Simulation summary

When electrons in GaMoO$_{4}$F (P4/nmm) is calculated with r²SCAN with spin–orbit coupling, the 300 K Seebeck coefficient when doped to 1e+18 carriers per cubic centimeter is -635 μV/K, the 300 K Seebeck coefficient when doped to 1e+19 carriers per cubic centimeter is -437 μV/K, the 300 K Seebeck coefficient when doped to 1e+20 carriers per cubic centimeter is -243 μV/K and the 300 K Seebeck coefficient when doped to 1e+21 carriers per cubic centimeter is -80 μV/K.
When YSe2 (P21/c) is calculated with r²SCAN with spin–orbit coupling (remark: The undoped crystal's own electrons and holes change the coefficient by 10 μV/K or more up to 10¹⁹ per cm³ at 600 K and up to 10¹⁹ at 900 K, and the second set's often at heavier doping and lower temperature too. Those values hang on the gap, and on giving electrons and holes the same relaxation time. r2SCAN usually makes a gap too narrow. HSE06 gives these bands a gap of 0.54 eV), the S (undoped, 300 K) is 341 μV/K, the S (undoped, 600 K) is 227 μV/K and the S (undoped, 900 K) is 191 μV/K.
When holes in CuInMo$_{2}$O$_{8}$ (C2/c) is calculated with HSE06 with spin–orbit coupling, the peak thermoelectric power factor per relaxation time at 300 K is 11 ×10¹⁰ W/(m K² s), the peak thermoelectric power factor per relaxation time at 600 K is 16 ×10¹⁰ W/(m K² s) and the peak thermoelectric power factor per relaxation time at 900 K is 18 ×10¹⁰ W/(m K² s).
We ran r²SCAN on NbN (I41md) (remark: signs depend on the cell's orientation) and found that its electro-optic tensor element r$_{51}$ is -1.69 pm/V, its electro-optic tensor element r$_{13}$ is -1.55 pm/V and its electro-optic tensor element r$_{33}$ is -0.91 pm/V.
We ran HSE06 with spin–orbit coupling on holes in chalcopyrite-type zinc silicon phosphide and found that its maximum PF/τ at 300 K with a Seebeck coefficient of at least 100 μV/K in magnitude is 16 ×10¹⁰ W/(m K² s).
We ran r²SCAN on Cu$_{2}$MnGaS$_{4}$ (I-42m) and found that its rms vibrational amplitude of copper in the c direction at 298 K is 0.118 Å, its root mean square atomic displacement (Cu, ⊥ c, 298 K) is 0.116 Å, its rms vibrational amplitude of manganese in the c direction at 298 K is 0.114 Å, its root mean square atomic displacement (Mn, ⊥ c, 298 K) is 0.104 Å, its rms vibrational amplitude of gallium in the c direction at 298 K is 0.100 Å and its root mean square atomic displacement (Ga, ⊥ c, 298 K) is 0.100 Å.
When CdI2-type tin(IV) selenide is calculated with r²SCAN with spin–orbit coupling (remark: The undoped crystal's own electrons and holes change the coefficient by 10 μV/K or more up to 10¹⁸ per cm³ at 600 K and up to 10¹⁹ at 900 K, and the second set's often at heavier doping and lower temperature too. Those values, of which some even have their sign reversed, hang on the gap, and on giving electrons and holes the same relaxation time. r2SCAN usually makes a gap too narrow. HSE06 gives these bands a gap of 1.21 eV), the 600 K conductivity-to-relaxation-time ratio (undoped) is 0.0055 ×10¹⁸ per Ω m s and the 900 K conductivity-to-relaxation-time ratio (undoped) is 0.16 ×10¹⁸ per Ω m s.
When holes in Ba2SrGa2As4 (C2/m) is calculated with r²SCAN with spin–orbit coupling (remark: The undoped crystal's own electrons and holes change the coefficient by 10 μV/K or more up to 10¹⁹ per cm³ at 300 K, up to 10²⁰ at 600 K and up to 10²⁰ at 900 K, and the second set's often at heavier doping and lower temperature too. Those values, of which some even have their sign reversed, hang on the gap, and on giving electrons and holes the same relaxation time. r2SCAN usually makes a gap too narrow. HSE06 gives these bands a gap of 0.44 eV), the peak thermoelectric power factor per relaxation time at 300 K is 9.2 ×10¹⁰ W/(m K² s), the peak thermoelectric power factor per relaxation time at 600 K is 24 ×10¹⁰ W/(m K² s) and the peak thermoelectric power factor per relaxation time at 900 K is 31 ×10¹⁰ W/(m K² s).
When Ag2GeTe3 (Cmc21) is calculated with r²SCAN and r²SCAN+rVV10, the clamped-ion dielectric permittivity ε(∞) is 13.6, the lattice contribution to the permittivity ε$_{latt}$ is 1.97, the refractive index (RI) is 3.69, the birefringence is 0.399, the sub-bandgap reflectance is 0.329 and the electronic polarizability α$_{e}$ is 35.6 Å³ per formula unit.
When strontium germanate (SrGeO$_{3}$) (P2$_{1}$2$_{1}$2$_{1}$) is calculated with r²SCAN, the clamped-ion dielectric permittivity ε(∞) is 3.04, the lattice contribution to the permittivity ε$_{latt}$ is 7.05, the refractive index (RI) is 1.74, the birefringence is 0.013, the sub-bandgap reflectance is 0.073 and the electronic polarizability α$_{e}$ is 7.24 Å³ per formula unit.
We ran r²SCAN with spin–orbit coupling on holes in Zn2SiO4-III (Pnma) and found that its peak thermoelectric power factor per relaxation time at 300 K is 13 ×10¹⁰ W/(m K² s), its peak thermoelectric power factor per relaxation time at 600 K is 25 ×10¹⁰ W/(m K² s) and its peak thermoelectric power factor per relaxation time at 900 K is 29 ×10¹⁰ W/(m K² s).
We ran r²SCAN on YCu$_{2}$Ge$_{2}$ (I4/mmm) and found that its average on-site force constant of Y is 95 N/m, its average on-site force constant of Cu is 92 N/m and its average on-site force constant of Ge is 160 N/m.